Simulation summary

r2SCAN gives antiperovskite RhMn3N [#221] a logarithmic volume derivative of the magnetic moment of 0.77 and a modulus of hydrostatic compression of 156 GPa. r2SCAN gives Ti9Se2 [#55] a logarithmic volume derivative of the magnetic moment of 5.28 and a modulus of hydrostatic compression of 116 GPa. r2SCAN predicts that NiAs-type FeSb has a logarithmic volume derivative of the magnetic moment of 1.24 and a modulus of hydrostatic compression of 72.7 GPa. r2SCAN predicts that GaCr3C [#63] has a logarithmic volume derivative of the magnetic moment of 2.41 and a modulus of hydrostatic compression of 117 GPa. r2SCAN predicts that IrMnSrP2 [#119] has a logarithmic volume derivative of the magnetic moment of 1.00 and a modulus of hydrostatic compression of 74.8 GPa. r2SCAN gives IrRuMn2 [#123] a logarithmic volume derivative of the magnetic moment of 1.05 and a modulus of hydrostatic compression of 207 GPa. r2SCAN predicts that WMnCu6Se8 [#115] has a logarithmic volume derivative of the magnetic moment of -0.15 and a modulus of hydrostatic compression of 37.0 GPa. r2SCAN gives FeCu3Se4 [#31] a logarithmic volume derivative of the magnetic moment of 0.69 and a modulus of hydrostatic compression of 70.4 GPa.